Computed values

We ran r2SCAN+rVV10 on the random-alloy phase of PbₓY₁₋ₓTe (x = 0.5) (space group Fm-3m) (remark: The cell didn't keep the structure that is given, since its atoms moved up to 2.0 Å from their sites, so its values are those of a distorted form) and found that its volume is 34 Å^3/atom.